Calculated properties

With r2SCAN molecular dynamics, we obtain for a knocked-on oxygen atom in HfO₂ (monoclinic baddeleyite, a < b < c, β = 99°, PKA coordinated by 3 Hf, 192-atom supercell at 0 K, recoil direction about 3° from [001] and 69° from the direction to a bonded neighbor, impact parameter 1.0 Å to the O atom 2.6 Å ahead, single trajectory at a PKA energy of 24.8 eV) a number of surviving Hf vacancies of 0.00, a number of surviving O vacancies of 1, a number of displaced atoms remaining (interstitial, off-site or antisite) of 2, a number of replacement atoms (excluding antisites) of 1 and a distance between the initial and final positions of the primary knock-on atom (PKA) of 4.7 Å.